Calculated properties

Calculations on Al2Ni (P-3m1) with RPBE yield an electronic DOS in a window of about ±0.4 eV centered on the Fermi energy of 0.433 states/eV per atom.
With SevenNet-0 (machine-learned potential), we obtain for rhombohedral Mg$_{2}$HfSnO$_{6}$ (R3) a mean atomic volume of 11.6 A^3/atom.
Calculations on a (1 1 0) slab of W (wolfram) (film 6.7 angstroms in thickness) with vdW-DF-cx yield an electronic DOS in a window of about ±0.2 eV centered on the Fermi energy of 0.900 states/eV per atom.
Calculations on a sheet of As2O3 (Fdd2) (2 layers) with HSE06@PBE yield an ionization energy of 6.72 eV.